We ran r2SCAN+rVV10 on MoO2Br2 adsorbed on a full inhibitor layer of acetic acid (bound by AcOH → C2H3O* + O* + ½ H2; 3.9 per nm²), less one molecule per cell, on clean Mo(110) (1.54 nm² periodic slab model) and found that its shortest distance from the molecule's Mo to the surface's Mo is 2.83 Å.